DFT results

When tetragonal CaBeF4 (calcium fluoroberyllate) in I4_1/a is calculated with r2SCAN+rVV10, the net magnetic moment μ is 0.00 μB per atom.

When tetragonal AcAgTe2 in P-42_1m is calculated with r2SCAN+rVV10, the net magnetic moment μ is 0.00 μB per atom.

When Mg4TeSe2S in P-4m2 is calculated with r2SCAN+rVV10, the net magnetic moment μ is 0.00 μB per atom.

We ran r2SCAN on rhombohedral Cs5Mo4O13(OH)3 in R3 and found that its net magnetic moment μ is 0.00 μB per atom.

We ran r2SCAN on trigonal K3Na(SO4)2 (tripotassium sodium disulfate) in P-3m1 and found that its net magnetic moment μ is 0.00 μB per atom.

We ran r2SCAN on tetragonal TiSnO3 in I4/m and found that its net magnetic moment μ is 0.00 μB per atom.

When tetragonal ZnS3 in P-42_1m is calculated with r2SCAN, the net magnetic moment μ is 0.00 μB per atom.

We ran r2SCAN+rVV10 on orthorhombic BaSi (barium monosilicide) in Cmcm and found that its net magnetic moment μ is 0.00 μB per atom.

We ran r2SCAN+rVV10 on TlNbO4 in P2/c and found that its net magnetic moment μ is 0.00 μB per atom.

We ran PBE on tetragonal V9Pt in P4/m and found that its net magnetic moment μ is 0.00 μB per atom.

When orthorhombic KH2PO4 (potassium dihydrogen phosphate) in Fdd2 is calculated with r2SCAN, the net magnetic moment μ is 0.00 μB per atom.

When Li4BaNi in P4/nbm is calculated with r2SCAN, the net magnetic moment μ is 0.00 μB per atom.

When tetragonal KIr2P2 in I4/mmm is calculated with PBE, the net magnetic moment μ is 0.00 μB per atom.

We ran r2SCAN+rVV10 on LuHfH4 in P4/mmm and found that its net magnetic moment μ is 0.00 μB per atom.

We ran r2SCAN on orthorhombic Na4V2O7 in P2_12_12_1 and found that its net magnetic moment μ is 0.00 μB per atom.

When SrCuSb in P63/mmc is calculated with r2SCAN+rVV10, the net magnetic moment μ is 0.00 μB per atom.

When Bi5Cu4S10 in C2/m is calculated with r2SCAN, the net magnetic moment μ is 0.00 μB per atom.

We ran r2SCAN+rVV10 on monoclinic BiTe2 in C2/m and found that its net magnetic moment μ is 0.00 μB per atom.

We ran r2SCAN on tetragonal NaAlGe in P4/nmm and found that its net magnetic moment μ is 0.00 μB per atom.

When LiNbO3-type zinc metastannate is calculated with r2SCAN, the net magnetic moment μ is 0.00 μB per atom.

When Tl2Cu2SiS4 in C2/c is calculated with r2SCAN+rVV10, the net magnetic moment μ is 0.00 μB per atom.

When monoclinic aluminum niobate is calculated with r2SCAN, the net magnetic moment μ is 0.00 μB per atom.

We ran r2SCAN+rVV10 on monoclinic ZrTaTe4 in C2/m and found that its net magnetic moment μ is 0.00 μB per atom.

When monoclinic YOAt in C2/m is calculated with HSE06+D3, the net magnetic moment μ is 0.00 μB per atom.

When orthorhombic PrNiH3 in Cmcm is calculated with r2SCAN (remark: 4f moments left out), the net magnetic moment μ is 0.17 μB per atom.

When hexagonal CeNiSi in P6_3/mmc is calculated with r2SCAN, the net magnetic moment μ is 0.00 μB per atom.

When BaPt2As2 in P4/mmm is calculated with r2SCAN (remark: the magnetic order is undecided), the net magnetic moment μ is 0.07 μB per atom.

When rhombohedral LuAgTe2 in R3m is calculated with r2SCAN+rVV10, the net magnetic moment μ is 0.00 μB per atom.

When YOBr in P4/nmm is calculated with r2SCAN, the net magnetic moment μ is 0.00 μB per atom.

When Ca2CuCd2P3 in P-6m2 is calculated with r2SCAN+rVV10, the net magnetic moment μ is 0.00 μB per atom.

We ran r2SCAN on rhombohedral SrZrN2 in R-3m and found that its net magnetic moment μ is 0.00 μB per atom.

When Mg3Cd in P63/mmc is calculated with r2SCAN, the net magnetic moment μ is 0.00 μB per atom.